Simulation summary

Compound, Symmetry, Functional, Result
Zn2InGa3Te8, C2, GGA-PBEsol, average nearest-neighbor distance around In (CN = 4) 2.793 Å; average nearest-neighbor distance around Ga (CN = 4) 2.642 Å
InGaAl2, Pm, GGA-PBEsol, computed VBM–CBM gap 0.00 eV